ZrMn4Al8 [I4/mmm], Ga substituting for Al (14-fold site), 6.25% Ga | TPSS | near-Fermi-level density of states (DOS, window half-width ≈ 0.4 eV): 0.618 states/eV per atom
Al$_{4}$Sr [I4/mmm, #139], neutral aluminum vacancy (VAl) (5-fold site), 25-atom cell | WC | near-Fermi-level density of states (DOS, window half-width ≈ 0.4 eV): 0.326 states/eV per atom
Cu3Au-type HfRh$_{3}$, neutral hafnium vacancy (VHf), 32-atom cell | GGA-PBE | near-Fermi-level density of states (DOS, window half-width ≈ 0.4 eV): 1.049 states/eV per atom
AuTl$_{2}$ [I4/mcm, #140], substitutional lead impurity at the thallium site (PbTl), 6.25% Pb | GGA-PBEsol | near-Fermi-level density of states (DOS, window half-width ≈ 0.4 eV): 0.447 states/eV per atom
N$_{4}$Nb$_{2}$TaTi [P3m1, #156], neutral nitrogen vacancy (VN) (next to 3 Ta and 3 Ti), under +1.5% of biaxial strain in the (0001) plane, 32-atom cell | GGA-PBEsol | near-Fermi-level density of states (DOS, window half-width ≈ 0.4 eV): 0.363 states/eV per atom
Ag$_{2}$F (silver subfluoride) [P$\bar{3}$m1, #164], substitutional oxygen impurity at the fluorine site (OF), 1 in 9 | r2SCAN meta-GGA | near-Fermi-level density of states (DOS, window half-width ≈ 0.4 eV): 0.110 states/eV per atom
ilmenite FeO$_{3}$Ti [R$\bar{3}$, #148] | GGA-PBEsol | near-Fermi-level density of states (DOS, window half-width ≈ 0.4 eV): 0.405 states/eV per atom | spin polarization near E$_{F}$: -99.71 % | highest spin moment of any atom: 3.509 μ_B; vs measured: ordered moment 4 μB (for Fe, approximate, neutron diffraction)
CoCuSi$_{4}$ [R$\bar{3}$m, #166] | DFT-LDA | near-Fermi-level density of states (DOS, window half-width ≈ 0.4 eV): 0.286 states/eV per atom